DFT results

Compound  Space group  System  Method  WF [eV]
AuIn  P63/mmc  (10-10) surface, 11.2 Å film  DFT-LDA  4.12
TiNb2Se6  -  Se-site As (As_{Se}) (next to 1 Nb and 2 Ti) in a sheet, on 1 of 18 sublattice sites  HSE12+SOC  5.06